First-principles data

Crystal; Functional; Remark; kex,down per path (T = 250 °C) [s⁻¹]; kex,down per path (T = 400 °C) [s⁻¹]
single magnesium adatom at an A-type step, with its square microfacet, on Al(111); transition-state theory on r²SCAN+rVV10; "this method missed its lab check on barriers; the prefactor is assumed, and may be tenfold off; only a scale, as the barrier is under 3 kT"; 1.2e+11; 2.1e+11